At the HSE06 level, intermetallic HfTaMn2 (110) (space group P4/mmm) (film 6.5 angstroms in thickness) (remark: doubtful) shows a vacuum work function of 4.43 eV.
At the mBEEF level, C4Ge3Si (010) (space group Cm) (film 9.8 angstroms in thickness) shows a vacuum work function of 5.07 eV.
According to r2SCAN+rVV10, intermetallic Ba2Sr3Pd (010) (space group Immm) (film 11.9 angstroms in thickness) has a vacuum work function of 2.52 eV.
At the GAM level, intermetallic Mg4ScZn5 (101) (space group P4/mmm) (film 12.8 angstroms in thickness) shows a vacuum work function of 3.75 eV.
At the r2SCAN level, the (11-20) surface of Cu6Al (space group R-3m) (3.9 Å film) shows a vacuum work function of 4.53 eV.
At the TM level, intermetallic ZrAuIn (11-20) (space group P63mc) (film 6.9 angstroms in thickness) shows a vacuum work function of 4.47 eV.
At the r2SCAN+D3(BJ) level, intermetallic Ba2Pt3 (110) (space group Cmce) (film 7.3 angstroms in thickness) shows a vacuum work function of 2.88 eV.
At the PBEsol level, the (11-20) surface of CoAuIn3 (space group P3m1) (4.5 Å film) shows a vacuum work function of 4.29 eV.
At the PBEsol level, the (110) surface of VMn2As (vanadium manganese arsenide) (space group Fm-3m) (film 16.0 angstroms in thickness) (remark: doubtful) shows a vacuum work function of 4.51 eV.
At the r2SCAN+SOC level, the (001) surface of Au5Ag6Ga (space group Immm) (11.9 Å film) shows a vacuum work function of 4.61 eV.
At the LDA level, intermetallic Ta2Mo (110) (space group I4/mmm) (film 6.8 angstroms in thickness) shows a vacuum work function of 4.49 eV.
According to HSEsol, intermetallic FeCo3Pd2 (10-10) (space group P-3m1) (film 9.0 angstroms in thickness) has a vacuum work function of 4.62 eV.
According to PBEsol, AsBaF (001) (space group Cmcm) (film 6.5 angstroms in thickness) has a vacuum work function of 3.34 eV.
At the LDA level, intermetallic Pd2Au2Al (001) (space group I4/mmm) (film 9.0 angstroms in thickness) shows a vacuum work function of 4.98 eV.
At the PBEsol level, intermetallic MgHf4In5 (101) (space group P4/mmm) (film 9.2 angstroms in thickness) shows a vacuum work function of 3.82 eV.
At the r2SCAN+SOC level, the (100) surface of Sr2Pt2Sn (space group C2/c) (9.8 Å film) shows a vacuum work function of 2.66 eV.
According to HSE12s+SOC, the (100) surface of CaPdPtGe2 (calcium palladium platinum germanide) (space group I-4m2) (film 4.3 angstroms in thickness) has a vacuum work function of 3.97 eV.
According to r2SCAN+rVV10, the (001) surface of ScCo4Sn2Ge4 (scandium cobalt tin germanide) (space group I-42m) (film 12.4 angstroms in thickness) has a vacuum work function of 5.00 eV.
At the rev-vdW-DF2 level, the (001) surface of Zr4TaN4 (zirconium tantalum nitride) (space group I4/m) (film 6.9 angstroms in thickness) shows a vacuum work function of 3.32 eV.
At the PBEsol level, intermetallic Mg4GaSn (101) (space group P4/mmm) (film 11.4 angstroms in thickness) shows a vacuum work function of 3.70 eV.
At the HSE06 level, the (001) surface of CeO (space group Fm-3m) (12.3 Å film) shows a vacuum work function of 2.09 eV.
According to r2SCAN, C49 zirconium disilicide (100) (film 9.2 angstroms in thickness) has a vacuum work function of 4.43 eV. Experiment gives ZrSi2 (Cmcm) a work function of 3.95 eV.
At the LDA level, intermetallic Ti5WRu6 (001) (space group Immm) (film 19.4 angstroms in thickness) shows a vacuum work function of 4.32 eV.
At the PBEsol level, intermetallic Ca2Pd2Au3 (100) (space group C2/m) (film 13.4 angstroms in thickness) shows a vacuum work function of 3.45 eV.